- BiAs3Se2Te4 (Imm2), on the lattice of BiP3Se2Te4: r2SCAN density of states within about 0.2 eV of the Fermi level 0.501 states/eV per atom